Computed values

hydroxylated α-cristobalite SiO₂(101) (single silanols, 4.9 OH/nm²), band of the bend of OH bonded to Si (mixed with the Si-O stretch of OH bonded to Si; 3 modes per cell) at the reacting site after the step Al-O-H* + HfCl4 → Al-O-HfCl3* + HCl (earlier: AlMe3 monomer binds at O-H and loses Me as CH4, then H2O replaces the grafted group's Me with OH, releasing CH4 (twice)), simulation cell of 1.6 nm² / r2SCAN+rVV10 (remark: such values missed their lab check in r2SCAN+rVV10; the product may have lower forms) / harmonic wavenumber (intensity-weighted mean) 878 cm-1